Computed values

formula & system & method & remark & result \\
\hline
a free-standing (001) film of 8 cation layers cut from tetragonal (P42/nmc) HfO2 & indexed on a 3.6 × 3.6 × 5.2 Å cell, with 2 × (O replaced by 2 F) on each face per 25 Å² cell & r2SCAN+rVV10 & not checked against measurements; the film left that phase as it relaxed, and what it became depends on the search & excess energy normalised to surface area, averaged over both sides, taking the crystal and free HF and H2O at 0 K as zero -1.286 J/m2; excess energy over the bulk monoclinic (P21/c) polymorph and free HF and H2O molecules at 0 K -127.3 meV per cation; energy of the exchange reaction between the bare film and HF, evolving H2O, per O replaced by 2 F (negative if exothermic) -2.430 eV; abs. face-to-face vacuum-level offset 0.00 eV \\
free-standing (011) slab of polar orthorhombic (Pca21) Hf0.5Zr0.5O2 with 8 cation layers & polar axis c, Hf and Zr in alternate planes, with 1 × (O²⁻ added on the positive face and O²⁻ taken off on the negative face) per 37 Å² cell & PBEsol on r2SCAN+rVV10 geometries & not checked against measurements; includes the effect of the field from its faces' net charge; it may have no barrier to the lower form; only metastable & surface excess energy per unit area relative to the parent crystal, averaged over both sides 1.670 J/m2; ΔE vs. bulk monoclinic (P21/c) 543.6 meV per cation \\